Compound & Space group & Case & Theory & Remark & d(Na–O) for the 3 closest O atoms [Å] & Radial force constant k_r between Na and each of its 3 nearest O neighbours [eV/Å²] & Na–O distance (4th nearest O atom) [Å] & Na–O stretching force constant for the 4th nearest O atom [eV/Å²] & Na–O distance (5th nearest O atom) [Å] & Na–O stretching force constant for the 5th nearest O atom [eV/Å²] \\
\hline
ZnInGaO4 & R3m & Na on Ga's site, ordered model, charge -2 & HSE06 & its small supercell probably lowers the symmetry & 2.14 & 4.2 & 2.18 & 3.3 & 2.26 & 1.9 \\